Formula	Theory	net Bader charge of the adsorbate [e]	Work-function difference between the surface with and without the adsorbate, one adsorbate per 1.19 nm² [eV]	Wavenumber of the stiffest harmonic adsorbate mode [1/cm]
NH/Ir(100)	rev-vdW-DF2	-0.57	-0.31	3354